Computed values

Task: estimate the r²SCAN result for ScMn2Ni9 in P4/mmm.
Answer: Sc 3d electron count per atom (filled states) 2.1, normalized first moment of the occupied Sc 3d projected density of states about E_F -2.64 eV, Mn 3d electron count per atom (filled states) 5.7, normalized first moment of the occupied Mn 3d projected density of states about E_F -2.56 eV, Ni 3d electron count per atom (filled states) 8.8 and normalized first moment of the occupied Ni 3d projected density of states about E_F -2.06 eV